Computed values

[r2SCAN with a full core hole] a-InGaZnO4 at a low density of 5.24 g/cm³, O atom (of a hydroxyl; neighbours Zn at 2.03 Å (which has 4 O), Zn at 2.11 Å (4 O), Zn at 2.12 Å (4 O); H at 0.971 Å; 0.97 Å from the defect) at interstitial H (charge +1; as a hydroxyl; nearest metals Zn at 2.5 Å, Zn at 2.6 Å, Zn at 2.6 Å, In at 2.7 Å and In at 3.2 Å), 1 eV broadening, energy scale calibrated to ZnO's measured peak (remark: such values missed their lab check; a learned potential made the glass; includes a lasting rearrangement of the glass): onset of the O K-edge absorption (where the cross-section reaches 0.25 Mb) = 533.44 eV, centroid of the O K-edge absorption (over 528 to 548 eV) = 539.03 eV, peak energy of the O K-edge absorption (1st of 2 peaks) = 535.9 eV, peak energy of the O K-edge absorption (2nd of 2 peaks) = 537.6 eV
[r2SCAN with half a core hole] In-Zn-O in the amorphous phase (In:Zn at. ratio 1:3), O atom (neighbours Zn at 1.92 Å (which has 4 O), In at 2.23 Å (6 O), In at 2.24 Å (5 O), In at 2.38 Å (6 O)), defect-free, quenched sample 2, 1 eV broadening, energy scale calibrated to ZnO's measured peak (remark: such values missed their lab check; a learned potential made the glass): onset of the O K-edge absorption (where the cross-section reaches 0.25 Mb) = 531.34 eV, centroid of the O K-edge absorption (over 528 to 548 eV) = 538.15 eV, peak energy of the O K-edge absorption (1st of 2 peaks) = 533.3 eV, peak energy of the O K-edge absorption (2nd of 2 peaks) = 538.1 eV
[LAK with a full core hole on r2SCAN geometries] a-In–Ga–Zn–O with cation ratio In:Ga:Zn = 5:1:6, O atom (neighbours Zn at 1.93 Å (which has 4 O), In at 2.03 Å (6 O), In at 2.25 Å (6 O)), defect-free, quenched sample 4, 1 eV broadening, energy scale calibrated to ZnO's measured peak (remark: such values missed their lab check; a learned potential made the glass): onset of the O K-edge absorption (where the cross-section reaches 0.25 Mb) = 531.06 eV, centroid of the O K-edge absorption (over 528 to 548 eV) = 538.22 eV, peak energy of the O K-edge absorption (1st of 2 peaks) = 534.1 eV, peak energy of the O K-edge absorption (2nd of 2 peaks) = 538.2 eV
[LAK with a full core hole on r2SCAN geometries] a-In–Ga–Zn–O with cation ratio In:Ga:Zn = 3:1:1, O atom (neighbours In at 2.07 Å (which has 5 O), In at 2.07 Å (5 O), In at 2.08 Å (6 O)), defect-free, quenched sample 2, 1 eV broadening, energy scale calibrated to ZnO's measured peak (remark: such values missed their lab check; a learned potential made the glass): onset of the O K-edge absorption (where the cross-section reaches 0.25 Mb) = 531.21 eV, centroid of the O K-edge absorption (over 528 to 548 eV) = 538.33 eV, peak energy of the O K-edge absorption (1st of 2 peaks) = 532.6 eV, peak energy of the O K-edge absorption (2nd of 2 peaks) = 539.6 eV
[r2SCAN with half a core hole] a-In–Ga–Zn–O with cation ratio In:Ga:Zn = 1:3:2, O atom (neighbours Ga at 1.85 Å (which has 4 O), Ga at 1.94 Å (4 O), Ga at 1.98 Å (4 O); 2.43 Å from the defect) at an O vacancy (charge +2; the missing O was bonded to 2 In and 1 Ga; nearest metals Ga at 2.0 Å, Ga at 2.4 Å, In at 2.4 Å, In at 3.0 Å and Ga at 3.0 Å), 1 eV broadening, energy scale calibrated to ZnO's measured peak (remark: such values missed their lab check; a learned potential made the glass; includes a lasting rearrangement of the glass): onset of the O K-edge absorption (where the cross-section reaches 0.25 Mb) = 532.90 eV, centroid of the O K-edge absorption (over 528 to 548 eV) = 538.82 eV, peak energy of the O K-edge absorption (1st of 2 peaks) = 537.4 eV, peak energy of the O K-edge absorption (2nd of 2 peaks) = 545.0 eV
[r2SCAN with a full core hole] a-In–Ga–Zn–O with cation ratio In:Ga:Zn = 2:1:2, O atom (neighbours Zn at 1.92 Å (which has 4 O), Zn at 1.94 Å (4 O), In at 2.01 Å (4 O); 3.12 Å from the defect) at an O vacancy (charge +2; the missing O was bonded to 3 In; nearest metals In at 2.5 Å, In at 2.5 Å, In at 2.5 Å, In at 3.3 Å and Zn at 3.4 Å), 1 eV broadening, energy scale calibrated to ZnO's measured peak (remark: such values missed their lab check; a learned potential made the glass; includes a lasting rearrangement of the glass): onset of the O K-edge absorption (where the cross-section reaches 0.25 Mb) = 530.20 eV, centroid of the O K-edge absorption (over 528 to 548 eV) = 538.24 eV, peak energy of the O K-edge absorption (1st of 2 peaks) = 530.6 eV, peak energy of the O K-edge absorption (2nd of 2 peaks) = 537.0 eV
[LAK with a full core hole on r2SCAN geometries] amorphous In2O3 (a-In2O3), O atom (of a hydroxyl; neighbours In at 2.18 Å (which has 6 O), In at 2.18 Å (5 O), In at 2.57 Å (6 O); H at 0.970 Å; 0.97 Å from the defect) at interstitial H (charge +1; as a hydroxyl; nearest metals In at 2.6 Å, In at 2.6 Å, In at 2.8 Å, In at 2.8 Å and In at 3.5 Å), 1 eV broadening, energy scale calibrated to ZnO's measured peak (remark: such values missed their lab check; a learned potential made the glass): onset of the O K-edge absorption (where the cross-section reaches 0.25 Mb) = 533.44 eV, centroid of the O K-edge absorption (over 528 to 548 eV) = 538.75 eV, peak energy of the O K-edge absorption (1st of 2 peaks) = 536.2 eV, peak energy of the O K-edge absorption (2nd of 2 peaks) = 540.3 eV
[r2SCAN with a full core hole] In-Ga-O in the amorphous phase (In:Ga at. ratio 3:1), O atom (neighbours Ga at 1.79 Å (which has 4 O), In at 2.08 Å (5 O), In at 2.12 Å (6 O)), defect-free, quenched sample 2, 1 eV broadening, energy scale calibrated to ZnO's measured peak (remark: such values missed their lab check; a learned potential made the glass): onset of the O K-edge absorption (where the cross-section reaches 0.25 Mb) = 532.09 eV, centroid of the O K-edge absorption (over 528 to 548 eV) = 538.62 eV, peak energy of the O K-edge absorption (1st of 4 peaks) = 533.9 eV, peak energy of the O K-edge absorption (2nd of 4 peaks) = 537.4 eV, peak energy of the O K-edge absorption (3rd of 4 peaks) = 540.3 eV, peak energy of the O K-edge absorption (4th of 4 peaks) = 543.4 eV
[LAK with a full core hole on r2SCAN geometries] In-Ga-O in the amorphous phase (In:Ga at. ratio 1:1), O atom (neighbours Ga at 1.84 Å (which has 4 O), In at 2.08 Å (6 O), In at 2.23 Å (7 O), In at 2.37 Å (6 O)), defect-free, quenched sample 4, 1 eV broadening, energy scale calibrated to ZnO's measured peak (remark: such values missed their lab check; a learned potential made the glass): onset of the O K-edge absorption (where the cross-section reaches 0.25 Mb) = 532.09 eV, centroid of the O K-edge absorption (over 528 to 548 eV) = 538.54 eV, peak energy of the O K-edge absorption (1st of 2 peaks) = 534.3 eV, peak energy of the O K-edge absorption (2nd of 2 peaks) = 537.5 eV
[LAK with a full core hole on r2SCAN geometries] amorphous In-Ga-Zn oxide (In:Ga:Zn = 10:1:1), O atom (neighbours Ga at 1.88 Å (which has 4 O), In at 2.14 Å (5 O), In at 2.40 Å (6 O)), defect-free, quenched sample 4, 1 eV broadening, energy scale calibrated to ZnO's measured peak (remark: such values missed their lab check; a learned potential made the glass): onset of the O K-edge absorption (where the cross-section reaches 0.25 Mb) = 531.41 eV, centroid of the O K-edge absorption (over 528 to 548 eV) = 538.17 eV, peak energy of the O K-edge absorption (the only peak) = 533.8 eV
[LAK with a full core hole on r2SCAN geometries] a-In–Ga–Zn–O with cation ratio In:Ga:Zn = 5:1:3, O atom (neighbours Ga at 1.84 Å (which has 4 O), Ga at 1.91 Å (3 O), In at 2.16 Å (6 O); 3.09 Å from the defect) at an O vacancy (charge 0; the missing O was bonded to 2 In, 1 Ga and 1 Zn; nearest metals Ga at 1.7 Å, Zn at 1.7 Å, In at 2.5 Å, In at 3.0 Å and Ga at 3.5 Å), 1 eV broadening, energy scale calibrated to ZnO's measured peak (remark: such values missed their lab check; a learned potential made the glass): onset of the O K-edge absorption (where the cross-section reaches 0.25 Mb) = 532.12 eV, centroid of the O K-edge absorption (over 528 to 548 eV) = 538.52 eV, peak energy of the O K-edge absorption (1st of 3 peaks) = 535.4 eV, peak energy of the O K-edge absorption (2nd of 3 peaks) = 538.7 eV, peak energy of the O K-edge absorption (3rd of 3 peaks) = 545.6 eV
[r2SCAN with half a core hole] a-In–Ga–Zn–O with cation ratio In:Ga:Zn = 1:2:1, O atom (neighbours Ga at 1.90 Å (which has 4 O), In at 2.15 Å (6 O), In at 2.25 Å (5 O)), defect-free, quenched sample 3, 1 eV broadening, energy scale calibrated to ZnO's measured peak (remark: such values missed their lab check; a learned potential made the glass): onset of the O K-edge absorption (where the cross-section reaches 0.25 Mb) = 531.71 eV, centroid of the O K-edge absorption (over 528 to 548 eV) = 538.35 eV, peak energy of the O K-edge absorption (1st of 3 peaks) = 533.6 eV, peak energy of the O K-edge absorption (2nd of 3 peaks) = 538.4 eV, peak energy of the O K-edge absorption (3rd of 3 peaks) = 544.5 eV